{"compound": "Ru(chd)(CO)2 adsorbed on Ru(10-11)", "system": "chd: 1,3-cyclohexadiene", "method": "rev-vdW-DF2", "remark": "some starts fell apart, so it may be short-lived", "q_Bader(ads) [e]": -1.00, "adsorption-induced work function shift Δφ for a surface area of 1.59 nm² per adsorbate [eV]": -0.59, "highest harmonic vibrational frequency of the adsorbate [cm-1]": 3103}
{"compound": "MoO2Cl2 on O-precovered Mo(110) (10.7 O/nm²)", "system": "slab cell with a surface area of 1.12 nm²", "method": "rev-vdW-DF2", "remark": "the layer rearranges into a higher form than its reference, and a lower one may exist; an adsorbed state may be short-lived; it may split as it lands; the layer has a lower arrangement that the search missed", "q_Bader(ads) [e]": -1.65, "adsorption-induced work function shift Δφ [eV]": -0.04, "highest harmonic vibrational frequency of the adsorbate [cm-1]": 594}